1. 1T-hafnium diselenide (space group P-3m1, trigonal), shear strain of +3.6% between the [1-100] and [11-20] directions: rev-vdW-DF2 lowest optical phonon frequency at Γ (imaginary shown as negative) 89.93 cm-1, direction-averaged lattice contribution to the thermal conductivity at 300 K 7.353 W m-1 K-1, basal-plane (⊥ c) lattice thermal conductivity at T = 300 K 9.929 W m-1 K-1, κ<sub>L</sub> along the c axis at 300 K 2.202 W m-1 K-1, average κ<sub>L</sub> at 300 K (isotopically pure) 7.429 W m-1 K-1
2. Al<sub>3</sub>B<sub>2</sub>As<sub>5</sub> (space group Imm2, orthorhombic), in the Al<sub>3</sub>B<sub>2</sub>P<sub>5</sub> lattice: GGA-PBEsol computed electronic band gap 0.00 eV
3. Rb<sub>2</sub>P<sub>3</sub>N<sub>3</sub> (space group Fmmm, orthorhombic): PET-OMat-S+D3(BJ) (machine-learned potential) (remark: doubtful: it relaxed to a cell whose proportions differ from the given one's by over 8%) volume per atom 23.9 Å3/atom
4. scandium tantalate (ScTaO<sub>4</sub>) (space group I-4m2, tetragonal): r²SCAN harmonic average of the effective mass of holes over crystal directions 1.848 m_0
5. Mg<sub>2</sub>Pb<sub>2</sub>SnS<sub>5</sub> (space group R3m, rhombohedral), at 1 gigapascals: r²SCAN+SOC volume per atom 22.2 Å3/atom
6. MgZn<sub>3</sub>Se<sub>3</sub>Te (space group Amm2, orthorhombic), under biaxial strain of +3% in the (001) plane: DD-r²SCANH computed E<sub>g</sub> (direct) 2.615 eV
7. MgHg<sub>2</sub>Zn<sub>3</sub>Se<sub>6</sub> (space group P3m1, trigonal): r²SCAN formation energy -0.72 eV per atom
8. NbAl<sub>2</sub>Mn<sub>3</sub> (space group P4/mmm, tetragonal): HSE elastic modulus C<sub>13</sub> 49.48 GPa, elastic modulus C<sub>33</sub> 178.0 GPa, elastic modulus C<sub>44</sub> 77.81 GPa, maximum site-projected spin moment 4.045 μB, Poisson's ratio ν<sub>H</sub> in the Hill approximation 0.199, longitudinal acoustic velocity (polycrystalline average) 5.754 km s⁻¹
9. FeRhPt<sub>4</sub> (space group Amm2, orthorhombic): r²SCAN (remark: doubtful; without LO-TO splitting) top zone-centre optical mode 194 cm-1
10. Ga<sub>3</sub>B<sub>2</sub>As<sub>4</sub>Sb (space group R3m, rhombohedral): HSE computed E<sub>g</sub> (direct) 0.668 eV
11. NiGeN<sub>2</sub> (space group P6<sub>3</sub>/mmc, hexagonal): PBEsol+SOC near-Fermi-level density of states (DOS, window half-width ≈ 0.2 eV) 0.314 states/eV per atom
12. WTlOI<sub>2</sub>Br<sub>2</sub> (space group C2/m, monoclinic): rVV10 volume per atom 29.3 Å3/atom
13. AlFBrI (space group R3m, rhombohedral): SevenNet-l3i5+D3(BJ) (machine-learned potential) volume per atom 21.9 Å3/atom
14. TiNbCu (space group P4/nmm, tetragonal): PET-OMat-S (machine-learned potential) elastic modulus C<sub>44</sub> 29.11 GPa, Poisson's ratio ν<sub>H</sub> in the Hill approximation 0.380, longitudinal acoustic velocity (polycrystalline average) 5.035 km s⁻¹, polycrystalline transverse sound velocity 2.213 km s⁻¹, Debye temperature from elastic wave velocities 296.9 K
15. NiSnF<sub>6</sub> (space group R-3, rhombohedral), -3% uniaxial deformation along [0001], cell otherwise fixed: HSE magnetization M 0.25 μB per atom
16. Cs<sub>2</sub>KNaOI<sub>2</sub> (space group Immm, orthorhombic), ε<sub>biax</sub> = +2.4% in the (001) plane, all other strains zero: GGA-PBEsol computed E<sub>g</sub> (direct) 1.524 eV